Simulation summary

* MnPd6Tl [I4mm, no. 107]: DFT (r2SCAN) volume 16 Å³/atom
* HfZrCu [C2/m]: DFT (r2SCAN) volume 19 Å³/atom
* CdTe2 [Pa-3, no. 205]: r2SCAN+rVV10 volume 31 Å³/atom
* La2SnS5 [Pbam]: DFT (r2SCAN) volume 23 Å³/atom
* GeSiO4 [Cmmm]: DFT (r2SCAN) volume 9 Å³/atom
* wurtzite-derived Mg2SbN3 [Cmc21]: DFT (r2SCAN) volume 13 Å³/atom
* KCaWReO8 [P2/c, no. 13]: DFT (r2SCAN) volume 15 Å³/atom
* RhTe3 [Im-3, no. 204]: DFT (r2SCAN) volume 28 Å³/atom